We ran HSE06 on MgVSbO6 (space group Cm, No. 8) and found that its mean distance from the Sb site to its 4 nearest neighbours is 1.918 Å. When Sb3Al5PAs7 (space group Pm) is calculated with r2SCAN, the mean distance from the Sb site to its 4 nearest neighbours is 2.785 Å. We ran r2SCAN on Ga2Al4Sb3As3 (space group Cm, No. 8) and found that its mean distance from the Sb site to its 4 nearest neighbours is 2.629 Å. We ran r2SCAN on GaAl5P4Sb2 (space group Cm, No. 8) and found that its mean distance from the Sb site to its 4 nearest neighbours is 2.600 Å. We ran r2SCAN on Ga3AlN2Sb2 (space group Pm, No. 6) and found that its mean distance from the Sb site to its 4 nearest neighbours is 2.847 Å.